DFT results

Q: What does HSE06 give for TlAuF6 [R-3m]?
A: The calculated least direct gap is 2.32 eV.